Computed values

rutile SnO2 (P42/mnm), Ag on Sn's site, charge 0, spin 1/2, about C2h symmetry, nucleus: Sn with 6 O at 2.05 to 2.09 Å, 3.71 Å from the atom with the most spin, mean of 2 alike; hybrid DFT (HSE06) (remark: the isotropic part lacks core polarization); isotropic ¹¹⁹Sn hyperfine coupling a 14.1 MHz; axial ¹¹⁹Sn hyperfine coupling b (A∥ = a + 2b) -1.07 MHz